{"compound": "otherwise Cl-covered Ge(001)-2×1", "system": "reaction SiH3Cl(g) → SiH3* + Cl* (dissociative adsorption) at the two atoms of one dimer (bare Ge and bare Ge), 2.56 nm² cell", "method": "transition-state theory on HSE06-D3(BJ)//r²SCAN+rVV10 with a ωB97M-V cluster correction", "remark": "r2SCAN+rVV10 missed its lab check on barriers", "log10 r (r in s⁻¹ per free site), from the gas phase at 1 Torr and 300 °C": 1.7, "log10 r (r in s⁻¹ per free site), from the gas phase at 1 Torr and 400 °C": 1.7, "log10 r (r in s⁻¹ per free site), from the gas phase at 1 Torr and 500 °C": 1.8, "log10(k/s⁻¹) from the adsorbed state at 300 °C": 5.4, "log10(k/s⁻¹) from the adsorbed state at 400 °C": 6.4, "log10(k/s⁻¹) from the adsorbed state at 500 °C": 7.1}
{"compound": "α-cristobalite SiO2(101) with 4.9 single silanols per nm²", "system": "reaction Zn-O-H* + SiCl4 → Zn-O-SiCl3* + HCl (next cycle's ligand exchange; following O-H* + ZnMe2 → O-ZnMe* + CH4 and then O-ZnMe* + H2O → O-Zn(OH)* + CH4; the grafted Zn is bonded to one O and one OH of the surface), 1.63 nm² cell", "method": "transition-state theory on HSE06-D3(BJ)//r²SCAN+rVV10", "remark": "r2SCAN+rVV10 missed its lab check on barriers; a higher saddle may lie on the way; other bonds change too", "log10 of the barrier-crossing rate in s⁻¹ per vacant site from the gas phase at 100 °C and 1 Torr": 2.8, "log10 of the barrier-crossing rate in s⁻¹ per vacant site from the gas phase at 200 °C and 1 Torr": 2.4, "log10 of the barrier-crossing rate in s⁻¹ per vacant site from the gas phase at 300 °C and 1 Torr": 2.2, "log10 of the barrier-crossing rate in s⁻¹ per vacant site from the gas phase at 400 °C and 1 Torr": 2.1}
{"compound": "otherwise H-terminated Si(001)-(2×1)", "system": "reaction GeH3SiH3(g) → GeH2SiH3* + H* (dissociative adsorption) at the two atoms of one dimer (bare Si and bare Si), 2.36 nm² surface cell", "method": "transition-state theory on r²SCAN+rVV10", "remark": "this method missed its lab check on barriers", "log10 of the barrier-crossing rate in s⁻¹ per vacant site from the gas phase at 400 °C and 1 Torr": 3.2, "log10 of the barrier-crossing rate in s⁻¹ per vacant site from the gas phase at 600 °C and 1 Torr": 2.9, "log10 of the barrier-crossing rate in s⁻¹ per vacant site from the gas phase at 800 °C and 1 Torr": 2.7, "log10 of the barrier-crossing rate in s⁻¹ per vacant site from the gas phase at 1000 °C and 1 Torr": 2.6, "log10(k/s⁻¹) from the adsorbed state at 400 °C": 10.9, "log10(k/s⁻¹) from the adsorbed state at 600 °C": 11.2}
{"compound": "β-Si3N4(0001) with 6.0 NH2 and 6.0 NH per nm²", "system": "reaction N-H* + GeH4 → N-GeH3* + H2 (first ligand exchange), 1.50 nm² cell", "method": "transition-state theory on HSE06-D3(BJ)//r²SCAN+rVV10 with a ωB97M-V cluster correction", "remark": "r2SCAN+rVV10 missed its lab check on barriers", "log10 of the barrier-crossing rate in s⁻¹ per vacant site from the gas phase at 100 °C and 1 Torr": -20.5, "log10 of the barrier-crossing rate in s⁻¹ per vacant site from the gas phase at 200 °C and 1 Torr": -15.7, "log10 of the barrier-crossing rate in s⁻¹ per vacant site from the gas phase at 300 °C and 1 Torr": -12.6, "log10 of the barrier-crossing rate in s⁻¹ per vacant site from the gas phase at 400 °C and 1 Torr": -10.4, "log10(k/s⁻¹) from the adsorbed state at 100 °C": -14.2, "log10(k/s⁻¹) from the adsorbed state at 200 °C": -8.8}
{"compound": "Ge(001)-(2×1)-Cl surface", "system": "reaction SiH4(g) + Cl* → SiH3* + HCl(g) (exchange with a surface group; the two bonds swap partners) at a surface Sn atom next to Ge, surface cell area 2.56 nm²", "method": "transition-state theory on ωB97M-V//r²SCAN+rVV10", "remark": "not checked against measurements", "log10 r (r in s⁻¹ per free site), from the gas phase at 1 Torr and 300 °C": -11.0, "log10 r (r in s⁻¹ per free site), from the gas phase at 1 Torr and 400 °C": -8.8, "log10 r (r in s⁻¹ per free site), from the gas phase at 1 Torr and 500 °C": -7.2, "log10(k/s⁻¹) from the adsorbed state at 300 °C": -3.3, "log10(k/s⁻¹) from the adsorbed state at 400 °C": -1.0}
{"compound": "hydroxylated α-Al2O3(0001), with 15.3 bridging OH per nm²", "system": "reaction O-InMe2* + H2O → O-InMe(OH)* + CH4 (co-reactant's ligand exchange; following O-H* + InMe3 → O-InMe2* + CH4; the grafted In is bonded to one O and one OH of the surface), 1.37 nm² cell", "method": "transition-state theory on rev-vdW-DF2//r²SCAN+rVV10", "remark": "r2SCAN+rVV10 missed its lab check on barriers", "log10 of the barrier-crossing rate in s⁻¹ per vacant site from the gas phase at 100 °C and 1 Torr": -0.6, "log10 of the barrier-crossing rate in s⁻¹ per vacant site from the gas phase at 200 °C and 1 Torr": 0.1, "log10 of the barrier-crossing rate in s⁻¹ per vacant site from the gas phase at 300 °C and 1 Torr": 0.6, "log10 of the barrier-crossing rate in s⁻¹ per vacant site from the gas phase at 400 °C and 1 Torr": 0.9, "log10(k/s⁻¹) from the adsorbed state at 100 °C": 1.4, "log10(k/s⁻¹) from the adsorbed state at 200 °C": 3.9}
{"compound": "HfF4(100) slab", "system": "ligand transfer F* + TiCl4 → Cl* + TiFCl3, which hands Cl to a top Hf atom (originally bonded to 6 F; already with 2 Cl in place of as many F), surface unit cell of 1.52 nm²", "method": "transition-state theory on HSE06-D3(BJ)//r²SCAN+rVV10", "remark": "r2SCAN+rVV10 missed its lab check on barriers; a higher saddle may lie on the way; other bonds change too; the barrier may be largely the molecule's release from another site; the products lie above the transition state; the saddle may be that of another motion", "log10 r (r in s⁻¹ per free site) from the gas phase at 1 Torr, 150 °C": 1.4, "log10 r (r in s⁻¹ per free site) from the gas phase at 1 Torr, 250 °C": 1.1, "log10 r (r in s⁻¹ per free site) from the gas phase at 1 Torr, 350 °C": 0.9, "log10(k/s⁻¹) from the adsorbed state at 150 °C": 5.0, "log10(k/s⁻¹) from the adsorbed state at 250 °C": 6.5, "log10(k/s⁻¹) from the adsorbed state at 350 °C": 7.5}
{"compound": "(100) surface of Si0.5Ge0.5 in the 2×1 reconstruction with one H at each end of every dimer", "system": "etch step (*Ge)(*Si)(*SiH)GeH + HF(g) → (*Si)(*SiH)GeHF + *GeH (HF breaking the Ge-Ge back bond), initial Ge coordination: H 1.54, Si 2.40, Si 2.46, Ge 2.44 Å, 2.44 Å bond broken, cell area 1.22 nm²", "method": "transition-state theory on r²SCAN+rVV10", "remark": "this method missed its lab check on barriers; one random arrangement of the alloy", "log₁₀ of the barrier-crossing rate (s⁻¹ per free site) from the gas phase at 25 °C and 1 Torr": -21.4, "log₁₀ of the barrier-crossing rate (s⁻¹ per free site) from the gas phase at 250 °C and 1 Torr": -10.9, "log₁₀ of the barrier-crossing rate (s⁻¹ per free site) from the gas phase at 600 °C and 1 Torr": -5.2, "log10(k/s⁻¹) for barrier crossing from the adsorbed state at 25 °C": -16.0, "log10(k/s⁻¹) for barrier crossing from the adsorbed state at 250 °C": -4.0}